First-principles data

Boltzmann equation in PET-MAD, on a structure that the potential relaxed and DFT didn't predicts that Cu₄Se₄Ti (P4̄3m) (temperature: 300) has a share of the lattice thermal conductivity that is tunnelling between modes at 300 K by the Boltzmann equation in a learned potential of 4 %, a share of the heat-carrying phonons' scattering that is by four-phonon collisions at 300 K by the Boltzmann equation in a learned potential of 17 % and a free path beyond which half of the heat is carried at 300 K by the Boltzmann equation in a learned potential of 95.1 nm.
Boltzmann equation in PET-OMat, on a structure that the potential relaxed and DFT didn't predicts that SrU2O7 (R-3m) (temperature: 300) has a share of the lattice thermal conductivity that is tunnelling between modes at 300 K by the Boltzmann equation in a learned potential of 18 %, a share of the heat-carrying phonons' scattering that is by four-phonon collisions at 300 K by the Boltzmann equation in a learned potential of 7 % and a free path beyond which half of the heat is carried at 300 K by the Boltzmann equation in a learned potential of 8.0 nm.
Boltzmann equation in PET-OMat, on a structure that the potential relaxed and DFT didn't gives CaO₇Tm₂U (Cmcm) (temperature: 300) a share of the lattice thermal conductivity that is tunnelling between modes at 300 K by the Boltzmann equation in a learned potential of 27 %, a share of the heat-carrying phonons' scattering that is by four-phonon collisions at 300 K by the Boltzmann equation in a learned potential of 10 % and a free path beyond which half of the heat is carried at 300 K by the Boltzmann equation in a learned potential of 10.6 nm.
Boltzmann equation in PET-MAD, on a structure that the potential relaxed and DFT didn't gives yttrium digermanate (Fd3̄m) (temperature: 300, grain: 20) a share of the lattice thermal conductivity that is tunnelling between modes at 300 K by the Boltzmann equation in a learned potential of 8 %, a share of the heat-carrying phonons' scattering that is by four-phonon collisions at 300 K by the Boltzmann equation in a learned potential of 5 %, a free path beyond which half of the heat is carried at 300 K by the Boltzmann equation in a learned potential of 49.7 nm and a mean lattice thermal conductivity in grains of 20 nm at 300 K by the Boltzmann equation in a learned potential of 3.37 W/(m K).
Boltzmann equation in PET-MAD, on a structure that the potential relaxed and DFT didn't predicts that RbAgCdS2 (P21/c) (temperature: 300) has a share of the lattice thermal conductivity that is tunnelling between modes at 300 K by the Boltzmann equation in a learned potential of 42 %, a share of the heat-carrying phonons' scattering that is by four-phonon collisions at 300 K by the Boltzmann equation in a learned potential of 16 % and a free path beyond which half of the heat is carried at 300 K by the Boltzmann equation in a learned potential of 13.6 nm.
Boltzmann equation in PET-OMat, on a structure that the potential relaxed and DFT didn't predicts that LuNdO₃ (Pnma) (temperature: 300) has a share of the lattice thermal conductivity that is tunnelling between modes at 300 K by the Boltzmann equation in a learned potential of 20 %, a share of the heat-carrying phonons' scattering that is by four-phonon collisions at 300 K by the Boltzmann equation in a learned potential of 13 % and a free path beyond which half of the heat is carried at 300 K by the Boltzmann equation in a learned potential of 17.9 nm.
Boltzmann equation in PET-MAD, on a structure that the potential relaxed and DFT didn't predicts that ClLuS (Pmmn) (temperature: 300) has a share of the lattice thermal conductivity that is tunnelling between modes at 300 K by the Boltzmann equation in a learned potential of 1 %, a share of the heat-carrying phonons' scattering that is by four-phonon collisions at 300 K by the Boltzmann equation in a learned potential of 15 % and a free path beyond which half of the heat is carried at 300 K by the Boltzmann equation in a learned potential of 45.2 nm.
Boltzmann equation in PET-MAD, on a structure that the potential relaxed and DFT didn't predicts that BaZnI4 (I41/a) (temperature: 300) has a share of the lattice thermal conductivity that is tunnelling between modes at 300 K by the Boltzmann equation in a learned potential of 22 %, a share of the heat-carrying phonons' scattering that is by four-phonon collisions at 300 K by the Boltzmann equation in a learned potential of 15 % and a free path beyond which half of the heat is carried at 300 K by the Boltzmann equation in a learned potential of 8.2 nm.
Boltzmann equation in PET-MAD, on a structure that the potential relaxed and DFT didn't gives MgHg2TeO6 (R-3) (temperature: 300) a share of the lattice thermal conductivity that is tunnelling between modes at 300 K by the Boltzmann equation in a learned potential of 7 %, a share of the heat-carrying phonons' scattering that is by four-phonon collisions at 300 K by the Boltzmann equation in a learned potential of 17 % and a free path beyond which half of the heat is carried at 300 K by the Boltzmann equation in a learned potential of 36.1 nm.
Boltzmann equation in PET-MAD, on a structure that the potential relaxed and DFT didn't gives KLa₂O₆Pa (P3̄m1) (temperature: 300) a share of the lattice thermal conductivity that is tunnelling between modes at 300 K by the Boltzmann equation in a learned potential of 19 % and a free path beyond which half of the heat is carried at 300 K by the Boltzmann equation in a learned potential of 7.8 nm.
Boltzmann equation in PET-MAD, on a structure that the potential relaxed and DFT didn't gives YLF (lithium yttrium tetrafluoride) (temperature: 300) a share of the lattice thermal conductivity that is tunnelling between modes at 300 K by the Boltzmann equation in a learned potential of 9 %, a share of the heat-carrying phonons' scattering that is by four-phonon collisions at 300 K by the Boltzmann equation in a learned potential of 7 % and a free path beyond which half of the heat is carried at 300 K by the Boltzmann equation in a learned potential of 25.6 nm.
Boltzmann equation in PET-MAD, on a structure that the potential relaxed and DFT didn't predicts that Ba₂OSiSr (Pnma) (temperature: 300) has a share of the lattice thermal conductivity that is tunnelling between modes at 300 K by the Boltzmann equation in a learned potential of 16 %, a share of the heat-carrying phonons' scattering that is by four-phonon collisions at 300 K by the Boltzmann equation in a learned potential of 8 % and a free path beyond which half of the heat is carried at 300 K by the Boltzmann equation in a learned potential of 13.1 nm.